Computed values

vdW-DF-C09 run on Al2 As1 Cu1 Se2 in F222, orthorhombic finished: hole conductivity effective mass (directional harmonic mean) = 0.343 m₀
vdW-DF3-opt1 run on Cl2 F1 Rb1 in P4/mmm, tetragonal (remark: doubtful) finished: hole conductivity effective mass (directional harmonic mean) = 2.528 m₀
AM05 run on ordered Sn0.25Ge0.5Si0.25TeS in P2, monoclinic finished: hole conductivity effective mass (directional harmonic mean) = 0.768 m₀
rev-vdW-DF2 run on ordered Bi2Se0.25S1.25Te1.5 in Pm, monoclinic (remark: doubtful: the gap is so narrow that the bands may be inverted) finished: hole conductivity effective mass (directional harmonic mean) = 0.301 m₀
r2SCAN+D4 run on K2 O4 P1 Tl1 in Imm2, orthorhombic (remark: doubtful) finished: hole conductivity effective mass (directional harmonic mean) = 1.334 m₀
LAK run on ordered CdTe0.5S0.25Se0.25 in Cm, monoclinic finished: hole conductivity effective mass (directional harmonic mean) = 0.335 m₀
r2SCAN+D3(BJ) run on ordered In0.25Ga0.75Te0.5S0.5 in Pm, monoclinic (remark: doubtful) finished: hole conductivity effective mass (directional harmonic mean) = 0.349 m₀
TASK run on Br6 Mn2 Pb1 in C2/m, monoclinic (remark: doubtful) finished: hole conductivity effective mass (directional harmonic mean) = 4.401 m₀